DFT (r2SCAN) run on C2 Hf4 Si1 (Cmcm, orthorhombic) finished: avg. Im ε_inter for λ from 800 to 2500 nm = 24